{"compound": "neutral Br atom interacting with a neutral Rb atom in vacuum", "system": "lowest state found, impact parameter b = 0, vs. Ecm", "method": "scalar-relativistic CCSD(T)", "remark": "not checked against measurements", "distance of closest approach (at 1 eV) [Å]": 2.093, "distance of closest approach (at 3 eV) [Å]": 1.998, "distance of closest approach (at 10 eV) [Å]": 1.788, "distance of closest approach (at 30 eV) [Å]": 1.493, "distance of closest approach (at 100 eV) [Å]": 1.152, "distance of closest approach (at 300 eV) [Å]": 0.869}
{"compound": "neutral I atom interacting with a neutral Ir atom in vacuum", "system": "lowest state found, impact parameter b = 0, vs. Ecm", "method": "scalar-relativistic Hartree-Fock", "remark": "not checked against measurements; lacks spin-orbit coupling, which matters here", "distance of closest approach (at 1 eV) [Å]": 2.074, "distance of closest approach (at 3 eV) [Å]": 1.996, "distance of closest approach (at 10 eV) [Å]": 1.790, "distance of closest approach (at 30 eV) [Å]": 1.556, "distance of closest approach (at 100 eV) [Å]": 1.281}
{"compound": "neutral Ge atom interacting with a neutral La atom in vacuum", "system": "lowest state found, impact parameter b = 0, vs. Ecm", "method": "scalar-relativistic CCSD(T)", "remark": "not checked against measurements; less sure, as one determinant describes the pair poorly", "distance of closest approach (at 10 eV) [Å]": 1.717, "distance of closest approach (at 30 eV) [Å]": 1.478}
{"compound": "neutral Pd atom interacting with a neutral Ag atom in vacuum", "system": "lowest state found, impact parameter b = 0, vs. Ecm", "method": "scalar-relativistic ωB97M-V", "remark": "not checked against measurements", "distance of closest approach (at 1000 eV) [Å]": 0.702, "distance of closest approach (at 3000 eV) [Å]": 0.505}
{"compound": "an isolated pair of neutral He and Rb atoms", "system": "lowest electronic state found, head-on collision, by centre-of-mass energy", "method": "scalar-relativistic PBE0", "remark": "not checked against measurements", "distance of closest approach (at 1000 eV) [Å]": 0.2452, "distance of closest approach (at 3000 eV) [Å]": 0.1396}
{"compound": "neutral Sn atom interacting with a neutral Pb atom in vacuum", "system": "lowest state found, impact parameter b = 0, vs. Ecm", "method": "scalar-relativistic CCSD(T)", "remark": "not checked against measurements; lacks spin-orbit coupling, which matters here", "distance of closest approach (at 1 eV) [Å]": 2.122, "distance of closest approach (at 3 eV) [Å]": 2.001, "distance of closest approach (at 10 eV) [Å]": 1.796, "distance of closest approach (at 30 eV) [Å]": 1.561, "distance of closest approach (at 100 eV) [Å]": 1.286}
{"compound": "an isolated pair of neutral H and Pd atoms", "system": "lowest electronic state found, head-on collision, by centre-of-mass energy", "method": "scalar-relativistic Hartree-Fock", "remark": "not checked against measurements", "distance of closest approach (at 1000 eV) [Å]": 0.1923, "distance of closest approach (at 3000 eV) [Å]": 0.1032}
{"compound": "neutral Cl atom interacting with a neutral Bi atom in vacuum", "system": "lowest state found, impact parameter b = 0, vs. Ecm", "method": "scalar-relativistic PBE0", "remark": "not checked against measurements", "distance of closest approach (at 300 eV) [Å]": 0.876, "distance of closest approach (at 1000 eV) [Å]": 0.628, "distance of closest approach (at 3000 eV) [Å]": 0.4375}
{"compound": "neutral O atom interacting with a neutral Co atom in vacuum", "system": "lowest state found, impact parameter b = 0, vs. Ecm", "method": "scalar-relativistic CCSD(T)", "remark": "not checked against measurements", "distance of closest approach (at 1000 eV) [Å]": 0.3795, "distance of closest approach (at 3000 eV) [Å]": 0.2362}
{"compound": "neutral Nb atom interacting with a neutral Tl atom in vacuum", "system": "lowest state found, impact parameter b = 0, vs. Ecm", "method": "scalar-relativistic PBE0", "remark": "not checked against measurements; lacks spin-orbit coupling, which matters here", "distance of closest approach (at 1 eV) [Å]": 2.173, "distance of closest approach (at 3 eV) [Å]": 2.051, "distance of closest approach (at 10 eV) [Å]": 1.821, "distance of closest approach (at 30 eV) [Å]": 1.552, "distance of closest approach (at 100 eV) [Å]": 1.246}
{"compound": "neutral He atom interacting with a neutral Sr atom in vacuum", "system": "lowest state found, impact parameter b = 0, vs. Ecm", "method": "scalar-relativistic Hartree-Fock", "remark": "not checked against measurements", "distance of closest approach (at 1000 eV) [Å]": 0.2493, "distance of closest approach (at 3000 eV) [Å]": 0.1414}
{"compound": "an isolated pair of neutral Cu and Pb atoms", "system": "lowest electronic state found, head-on collision, by centre-of-mass energy", "method": "scalar-relativistic Hartree-Fock", "remark": "not checked against measurements", "distance of closest approach (at 1000 eV) [Å]": 0.673, "distance of closest approach (at 3000 eV) [Å]": 0.4954}
{"compound": "an isolated pair of neutral V and Fe atoms", "system": "lowest electronic state found, head-on collision, by centre-of-mass energy", "method": "scalar-relativistic PBE0", "remark": "not checked against measurements", "distance of closest approach (at 1 eV) [Å]": 1.492, "distance of closest approach (at 3 eV) [Å]": 1.386, "distance of closest approach (at 10 eV) [Å]": 1.243, "distance of closest approach (at 30 eV) [Å]": 1.084, "distance of closest approach (at 100 eV) [Å]": 0.876, "distance of closest approach (at 300 eV) [Å]": 0.688}
{"compound": "neutral K atom interacting with a neutral Rb atom in vacuum", "system": "lowest state found, impact parameter b = 0, vs. Ecm", "method": "scalar-relativistic r2SCAN", "remark": "not checked against measurements", "distance of closest approach (at 1000 eV) [Å]": 0.545, "distance of closest approach (at 3000 eV) [Å]": 0.3734}
{"compound": "neutral Ar atom interacting with a neutral Sn atom in vacuum", "system": "lowest state found, impact parameter b = 0, vs. Ecm", "method": "scalar-relativistic r2SCAN", "remark": "not checked against measurements", "distance of closest approach (at 1000 eV) [Å]": 0.592, "distance of closest approach (at 3000 eV) [Å]": 0.3992}
{"compound": "neutral As atom interacting with a neutral Kr atom in vacuum", "system": "lowest state found, impact parameter b = 0, vs. Ecm", "method": "scalar-relativistic r2SCAN", "remark": "not checked against measurements", "distance of closest approach (at 1 eV) [Å]": 2.604, "distance of closest approach (at 3 eV) [Å]": 2.095, "distance of closest approach (at 10 eV) [Å]": 1.707, "distance of closest approach (at 30 eV) [Å]": 1.413, "distance of closest approach (at 100 eV) [Å]": 1.101, "distance of closest approach (at 300 eV) [Å]": 0.837}